{"compound": "tavorite FeLiSO₄F", "space_group": "P-1, #2", "system": "vanadium on the sulfur site, 1-in-4 replacement", "method": "r²SCAN", "remark": "doubtful", "net spin moment of the cell [μB]": 0.073, "largest spin moment on one atom [μB]": 3.701}
{"compound": "In₃Ni₇", "space_group": "C2/m, #12", "system": "(010) slab, thickness t = 5.7 Å", "method": "r²SCAN", "mean distance to the nearest neighbour [Å]": 2.499, "distance between the film's outermost nuclei [Å]": 4.329, "shortest distance between two atoms [Å]": 2.400}